Calculated properties

Q: What does r2SCAN on r2SCAN+rVV10 geometries give for adsorbed atomic O on bare Ta(110) (coverage 0.81 per nm²)?
A: The Φ (with adsorbate) is 4.77 eV.

Q: What does r2SCAN on r2SCAN+rVV10 geometries give for a surface Si atom (bonded to O and 2 C, and to S of the adsorbate; 1.4 Å below the adsorbate-free surface's top heavy atom) beside reacted atomic S (turned into CH3S (with CH3 from the slab, on Si)) on α-cristobalite SiO2(101) surface with 2.4 OSi(CH3)3 and 2.4 OH groups per nm² (adsorbed at a surface density of 0.61 × 10¹⁴ per cm²) (remark: one of several forms of this termination; other products may be lower)?
A: The Q_Bader of Si (ground state) is 2.85 e and the atoms-in-molecules (AIM) charge on Si with the core vacancy present and its charge counted is 1.99 e.

Task: estimate the r2SCAN+rVV10 result for benzene adsorbed on bare monoclinic HfO2(-111) (coverage 0.76 per nm², intact).
Answer: surface preparation energy (distortion to the adsorption geometry) 0.15 eV, molecular deformation energy on adsorption 0.01 eV, interaction term of the adsorption energy, with adsorbate and surface in their deformed geometries -1.09 eV and nonlocal correlation contribution to the adsorption energy (dispersion) -0.46 eV

Task: estimate the optB88-vdW//rev-vdW-DF2 result for the reaction Ti(CH3)2Cp2* → Ti(cyclo[CCHCHCHCH])(CH3)2(Cp)* + H* on Si-terminated C54-TiSi2(111) precovered with 7.7 CH3 per nm² (lateral cell area: 1.82 nm²) (remark: the same calculation in rev-vdW-DF2 missed its lab check on clean surfaces' barriers; the surface itself rearranges).
Answer: activation barrier relative to the adsorbed reactant 2.85 eV and apparent activation energy relative to the gas-phase reactant 2.05 eV

Task: estimate the r2SCAN on HSE06 geometries result for the Ge–vacancy complex (Ge(Zr)–V(O)) in monoclinic ZrO2 (charge +1, spin 1/2, on the O site with 3 Zr at a mean 2.09 Å, about C1 symmetry, nucleus: O with 1 Ge at 1.82 Å and 2 Zr at 2.07 to 2.18 Å, 1.82 Å from the atom with the most spin) (remark: this charge is never the stable one; in a test radical the isotropic part was over 25% off the all-electron value).
Answer: ¹⁷O isotropic hyperfine coupling constant -44.1 MHz and anisotropic ¹⁷O hyperfine coupling constant b (A∥ = a + 2b) -12.2 MHz

Q: What does r2SCAN meta-GGA give for vacancy-mediated migration of W in PtAl2 (Fm-3m) (substitutional on the Al site, paired with V_Al)?
A: The net Bader charge of the W atom in the transition state is 0.62 e, the μ(W) at the transition state is 0.91 μ_B, the defect relaxation volume in the saddle-point configuration is -1.9 Å3, the nearest tungsten-platinum distance at the transition state is 2.50 Å and the nearest tungsten-aluminum distance at the transition state is 2.75 Å.

Q: What does r2SCAN meta-GGA give for diffusion of interstitial Cl in Ti (P63/mmc) (transition state (highest barrier) for (001) in-plane diffusion, Cl surrounded by 6 Ti, host Ti off its lattice positions)?
A: The d_min(Cl-Ti) is 2.23 Å, the off-centre distance of chlorine from the closest ideal titanium site (vacated) is 1.44 Å and the jump length λ of the chlorine atom is 1.41 Å.

Q: What does optB86b-vdW on r2SCAN geometries give for a neutral Al vacancy in ScAl (Pm-3m) (rich limits set by the pure elements or spontaneous vacancies, ignoring other compounds) (remark: not checked against measurements)?
A: The formation energy under Sc-rich conditions is 0.49 eV and the formation energy under Al-rich conditions is 1.44 eV.

Q: What does r2SCAN on HSE06 geometries give for the Al–N complex (Al(Hf)–N(O)) in ordered Hf0.5Zr0.5O2 (Pc) (polar orthorhombic phase, Hf and Zr in alternate (001) planes, charge +1, spin 1/2, on the O site with 2 Hf and 1 Zr at a mean 2.11 Å, about C1 symmetry, nucleus: N with 1 O at 1.40 Å, 1 Al at 1.93 Å and 1 Zr at 2.36 Å, part of the defect and with the most spin) (remark: in a test radical the isotropic part was over 25% off the all-electron value)?
A: The isotropic ¹⁴N hfcc is 58.9 MHz and the ¹⁴N anisotropic hyperfine constant b (A∥ = a + 2b) is 42.4 MHz.

Q: What does r2SCAN-D4/SMD//B3LYP-D4 give for the aqueous cleavage of the Si-N bond of Si(OSi(OH)3)(OH)2-NHSiH3 (a cluster model of nitride with silica on it) by HF with HCl (3 further explicit waters, etchant at 1 mol/L, its parts already together, associative path) (remark: this method missed its lab check)?
A: The relative Gibbs energy of the pre-reactive complex (25 °C, separated reactants as zero) is -5.0 kJ mol⁻¹, the activation free energy ΔG‡ from the isolated reactants to TS1 at 25 °C (H transfer with formation of the Si-F bond) is 9.8 kJ mol⁻¹, the Gibbs free energy change for forming the intermediate adduct from the separated reactants at 25 °C is -32.6 kJ mol⁻¹, the ΔG(isolated reactants → transition state 2) for cleavage of the Si–N bond at 25 °C is -10.3 kJ mol⁻¹ and the Gibbs free energy of the product complex relative to the separated reactants at 25 °C is -77.3 kJ mol⁻¹.

Task: estimate the ωB97M-V/C-PCM//B3LYP-D4 result for the wet-etch step in which aqueous HF2⁻ breaks the Si-O bond of the SiO2 cluster model Si(OSiH3)F2-OSiH3 (associative path, 1 extra explicit water, 1 M etchant) (remark: this method missed its lab check; with so few waters the barrier may be far off).
Answer: Gibbs free energy barrier at 25 °C (largest rise from the reactants or any preceding minimum) 38.3 kJ mol⁻¹ and per-bond log10 TST rate (rate in s⁻¹) for 1 M etchant at T = 25 °C 6.1

Task: estimate the r2SCAN with a full core hole result for an O atom (neighbours Ga at 1.92 Å (which has 4 O), Ga at 1.99 Å (5 O), In at 2.29 Å (5 O), In at 2.49 Å (5 O); 2.53 Å from the defect) at an O vacancy (charge +2; the missing O was bonded to 2 In and 2 Ga; nearest metals Ga at 2.1 Å, In at 2.3 Å, Ga at 2.4 Å, In at 2.7 Å and Ga at 3.3 Å) in amorphous In-Ga-Zn-O (In:Ga:Zn = 2:3:1) (1 eV line broadening, absolute energy scale set by the measured peak of ZnO) (remark: such values missed their lab check; a learned potential made the glass).
Answer: photon energy at which the O K-edge absorption cross section first reaches 0.25 Mb 532.32 eV, centroid energy of the O K-edge absorption spectrum between 528 and 548 eV 538.27 eV, energy of the 1st of 2 peaks in the oxygen K-edge X-ray absorption spectrum 533.9 eV and energy of the 2nd of 2 peaks in the O K-edge XANES 539.9 eV

Task: estimate the r2SCAN-D4//ωB97X-D3(BJ) result for the gas-phase dissociative ionization e⁻ + MoCl3(NMe2) → MoCl3 + NMe2⁺ (rearranged) + 2 e⁻ (remark: not checked against measurements).
Answer: thermochemical onset at 0 K 8.85 eV

Q: What does ωB97X-D3(BJ) give for gaseous SiCl3(hfac) (name: trichloro(hexafluoroacetylacetonato)silane)?
A: The smallest Cl–Si–O bond angle is 75 degrees, the maximum Cl-Si-O angle is 172 degrees and the bond angle ∠(O–Si–O) is 65 degrees.

Task: estimate the transition-state theory on ωB97M-V//r2SCAN+rVV10 result for the ligand transfer F* + SiCl3(CH3) → Cl* + SiFCl2(CH3), which hands Cl to a top In atom (originally bonded to 3 O and 3 F) on fluorinated bixbyite In2O3(111), with 3.4 F per nm² (1.78 nm² cell) (remark: r2SCAN+rVV10 missed its lab check on barriers; the reagent may bind far more strongly at the surface's O).
Answer: log10(k/s⁻¹) from the adsorbed state at 150 °C 2.2, log10(k/s⁻¹) from the adsorbed state at 250 °C 3.9 and log10(k/s⁻¹) from the adsorbed state at 350 °C 5.1

Q: What does optB88-vdW//rev-vdW-DF2 give for fluorine-assisted abstraction CH3OH* + F* → CH3O* + HF* on Rh(111) precovered with 9.9 F per nm² (lateral cell area: 1.01 nm²) (remark: the same calculation in rev-vdW-DF2 missed its lab check on clean surfaces' barriers)?
A: The transition-state energy relative to the separately adsorbed reactants is 0.77 eV.

Q: What does r2SCAN-D4//ωB97X-D3(BJ) give for the gas-phase ion-pair formation e⁻ + VH(vinyl)3 → V(vinyl)3⁺ (rearranged) + H⁻ + e⁻ (remark: not checked against measurements)?
A: The thermochemical onset at 0 K is 7.72 eV.

Q: What does PBEsol ΔSCF on HSE06 geometries give for an added Cl atom (bonded to 2 Al at 2.19 to 2.43 Å with an angle of 116°; 2.1 Å into the amorphous Al2O3 from the interface) at an O vacancy with added Cl (charge +1; 2.1 Å into the amorphous Al2O3 from the interface) in a stack of non-crystalline Al2O3 on (001)-oriented In2O3 in the bixbyite structure (remark: atoms' shifts narrowly missed their lab check; one small model of the interface; includes a wider rearrangement of the stack)?
A: The core-level Cl 2p3/2 binding energy (from the valence band maximum of bixbyite In2O3, calibrated to one measured line) is 197.41 eV.

Task: estimate the r2SCAN meta-GGA result for an O atom (bonded to 2 In and 2 Zn; 3.08 Å from the defect) at an O vacancy (charge +2; the missing O was bonded to 3 In and 1 Zn; nearest metals In at 2.0 Å, Zn at 2.2 Å, In at 2.4 Å, In at 2.5 Å and In at 3.5 Å) in In-Zn-O in the amorphous phase (In:Zn at. ratio 1:1) (remark: not checked against measurements; a learned potential made the glass; without the cell's charged background, about 0.2 eV higher per unit of positive charge; with the core hole its sign may differ).
Answer: initial-state O 1s core-level shift (CLS) from the mean O binding energy in the defect-free film 0.16 eV and O 1s binding energy shift in the initial-state approximation, relative to the same atom without the defect 0.07 eV

Q: What does HSE06 hybrid DFT give for the vacancy–F complex (V(Ga)–F(i)) in wurtzite GaN (P63mc) (net spin moment: 0 μB for charge -2, 1 μB for charge -3) (remark: a lower electronic state was found; one charge is never the lowest (negative U); other motions may carry the capture; one vibration describes it poorly; from an extrapolated curve; such barriers missed their lab check, and real ones can be far lower)?
A: The hole capture barrier from Marcus theory (initial charge state -3) is 0.00 eV.

Task: estimate the ωB97M-V/SMD//B3LYP-D4 result for the Ge–N hydrolysis step in wet etching of surface-oxidized germanium nitride by aqueous acid (H3O⁺ on the GeF3-NHGe(OH)3 cluster) (with 3 extra explicit water molecules and 1 M etchant, via an associative route) (remark: this method missed its lab check; probably too high, as the hydronium must stay beside the bond).
Answer: electronic energy ΔE of the prereaction complex referenced to the free reactants -39.4 kJ mol⁻¹, TS1 electronic energy relative to the free reactants (Ge-O bond forms) -40.9 kJ mol⁻¹, ΔE_el (separated reactants → INT1 adduct) -66.9 kJ mol⁻¹, electronic energy of the second transition state (hydrogen transfer) with respect to the isolated reactants -53.1 kJ mol⁻¹, ΔE_elec of INT2 (adduct) vs. separated reactants -83.8 kJ mol⁻¹ and electronic energy ΔE of the third TS (transfer of H) measured from the isolated reactants -83.8 kJ mol⁻¹

Task: estimate the r2SCAN + harmonic transition-state theory result for diffusion of interstitial P in Ru2Al3 (I4/mmm) (fastest diffusion direction, in the (001) plane, p(PH3) = p(H2) = 1 bar, assuming a dilute solution and no compound formation) (remark: not checked against measurements).
Answer: common logarithm of the permeability coefficient in atoms per metre per second at 100 °C -28.8, common logarithm of the permeability coefficient in atoms per metre per second at 400 °C -5.9 and common logarithm of the permeability coefficient in atoms per metre per second at 800 °C 4.8

Q: What does r2SCAN meta-GGA give for an O atom (bonded to 3 In; 3.10 Å from the defect) at an O vacancy holding one H (charge +1; as H on metal; the missing O was bonded to 4 In; nearest metals In at 2.1 Å, In at 2.3 Å, In at 2.5 Å, In at 2.6 Å and Ga at 3.3 Å) in amorphous In-Ga-Zn-O (In:Ga:Zn = 4:1:1) (remark: not checked against measurements; a learned potential made the glass; without the cell's charged background, about 0.2 eV higher per unit of positive charge; with the core hole its sign may differ)?
A: The initial-state O 1s core-level shift (CLS) from the mean O binding energy in the defect-free film is 0.23 eV and the O 1s binding energy shift in the initial-state approximation, relative to the same atom without the defect is 0.11 eV.

Task: estimate the r2SCAN with HSE06 band edges + a polaron self-interaction correction result for a Ba-for-Y substitution (Ba(Y)) in YAG (Y3Al5O12) (under the most favourable growth conditions for the dopant, Δμ_Ba = -5.18 eV and Δμ_Y = -8.05 eV relative to the elemental phases) (remark: not checked against measurements).
Answer: defect formation energy at the valence band maximum (q = 0) 3.41 eV

Task: estimate the r2SCAN meta-GGA result for Sr on La's site next to interstitial H in hexagonal La2O3 (P-3m1) (charge 0, C1 symmetry, local vibrational mode: the highest of 3, mainly a stretch of O-H) (remark: rough, as the stretch pulls hard on its neighbours).
Answer: harmonic vibrational wavenumber 3517 1/cm, ω_harm (defect H → D) 2564 1/cm and ¹⁸O-labelled mode wavenumber in the harmonic approximation (label replacing one ¹⁶O at 0.97 Å from the H of the defect) 3505 1/cm

Task: estimate the DFT (PBEsol) result for the band of the antisymmetric C-H stretch of CH3 bonded to N (the lower in wavenumber of 2 such; 2 modes per cell) at the reacting site before the step O-H* + O-SiMe2(NMe2)* → (O)2SiMe2* + HNMe2 (earlier: SiMe2(NMe2)2 binds at O-H and loses NMe2 as HNMe2) on amorphous InGaZnO4 with 6.9 OH/nm² (A_cell = 1.2 nm²) (remark: one small patch, and a learned potential made the glass).
Answer: mean bond distance of the stretching bonds 1.107 Å

Task: estimate the HSE06 + transition-state theory with a kT/h prefactor result for an oxygen vacancy close to the interface between amorphous SiO2 and (-201) β-Ga2O3 (5.1 Å into the amorphous SiO2 from interface 1, total charge 0, reaction: Si-Si + H2 → Si-H + H-Si) (remark: one path at one site in one model; the reactants have a lower arrangement; not checked against measurements).
Answer: log₁₀ of the forward reaction rate (s⁻¹) including zero-point energy at 125 °C -9.5 and log₁₀ of the forward reaction rate (s⁻¹) including zero-point energy at 400 °C -0.1

Task: estimate the r2SCAN meta-GGA result for an O atom (bonded to 2 In and 1 Zn; to 3 In and 1 Zn without the defect; 1.68 Å from the defect) at interstitial H (charge -1; as a hydroxyl; nearest metals Zn at 2.4 Å, In at 2.6 Å, In at 2.9 Å, In at 3.0 Å and In at 3.0 Å) in In-Zn-O in the amorphous phase (In:Zn at. ratio 5:1) (remark: such values missed their lab check; a learned potential made the glass; the structure isn't a minimum in HSE06; it may ionize in a larger cell; metals trap two of the electrons, and in HSE06 such forms are almost never as stable as charge +1; includes a lasting rearrangement of the glass).
Answer: C_Q (e²qQ/h) of ¹⁷O -2.88 MHz and η (EFG) 0.73

Q: What does HSE06 hybrid DFT give for Mn on W's site beside O on Se's site in free-standing monolayer 2H-WSe2 (remark: such values missed their lab check)?
A: The charge-state transition level (2−/−) referenced to the VBM is 2.20 eV, the charge-state transition level (2−/−) under the CBM is -0.13 eV and the ε(-1/-2) vs. vacuum is -3.27 eV.

Task: estimate the r2SCAN meta-GGA result for Ti at the Σ9 (114)[1-10] symmetric tilt grain boundary in fcc Ir (substituting on the most open Ir site, one solute atom per 1.25 nm²) (remark: this method missed its lab check).
Answer: energy change on moving the solute from a substitutional site in bulk Ir to the segregation site -0.41 eV

Task: estimate the DD-PBE0 on r2SCAN geometries result for an Mo atom inserted into amorphous Y2Si2O7 (q = +4, E_F = E_g/2 above the VBM, average of the lowest-energy sites of all cells) (remark: not checked against measurements; a learned potential made the glass).
Answer: solution energy relative to a free molybdenum atom -3.31 eV

Task: estimate the DFT (PBEsol) result for antimony diffusion along the (11-22)[1-100] symmetric tilt grain boundary in hexagonal close-packed ruthenium (remark: the same calculation in r2SCAN missed its lab check).
Answer: E_a along [1-100], with any defect formation energy included 4.17 eV, E_a along [11-2-3], with any defect formation energy included 3.76 eV, change in diffusion activation energy from bulk to boundary (direction of lowest activation energy) -1.25 eV and activation energy of the triple product sδD_gb minus that of bulk diffusion (easiest direction) -1.81 eV